DFT results

r2SCAN predicts that Sn4Cu2Sr3 in C2/m has a ⟨V_Bader⟩(Sr) of 21.3 Å³, a ⟨V_Bader⟩(Cu) of 23.3 Å³ and a ⟨V_Bader⟩(Sn) of 37.2 Å³.

r2SCAN predicts that Ga2CoLa5 in Pbam has a ⟨V_Bader⟩(La) of 27.2 Å³, a ⟨V_Bader⟩(Co) of 27.1 Å³ and a ⟨V_Bader⟩(Ga) of 34.1 Å³.

r2SCAN predicts that In5Te in Cm has a ⟨V_Bader⟩(In) of 27.9 Å³ and a ⟨V_Bader⟩(Te) of 35.6 Å³.

r²SCAN+rVV10 gives PuMnBa2Se5 in Cmc2_1 a ⟨V_Bader⟩(Ba) of 27.0 Å³, a ⟨V_Bader⟩(Mn) of 14.4 Å³, a ⟨V_Bader⟩(Pu) of 20.5 Å³ and a ⟨V_Bader⟩(Se) of 34.8 Å³.

r2SCAN gives MnBa2S3F2 in Pnma a ⟨V_Bader⟩(Ba) of 24.4 Å³, a ⟨V_Bader⟩(Mn) of 11.2 Å³, a ⟨V_Bader⟩(S) of 30.6 Å³ and a ⟨V_Bader⟩(F) of 14.9 Å³.

r²SCAN+rVV10 predicts that LiOsCl6 in C2/m has a ⟨V_Bader⟩(Li) of 3.6 Å³, a ⟨V_Bader⟩(Os) of 12.8 Å³ and a ⟨V_Bader⟩(Cl) of 27.7 Å³.

r2SCAN gives BiGaPd4 in Pmna a ⟨V_Bader⟩(Pd) of 17.4 Å³, a ⟨V_Bader⟩(Ga) of 12.6 Å³ and a ⟨V_Bader⟩(Bi) of 21.4 Å³.

r2SCAN gives K3YB2O6 in P-3m1 a ⟨V_Bader⟩(K) of 19.8 Å³, a ⟨V_Bader⟩(Y) of 12.4 Å³, a ⟨V_Bader⟩(B) of 1.7 Å³ and a ⟨V_Bader⟩(O) of 17.3 Å³.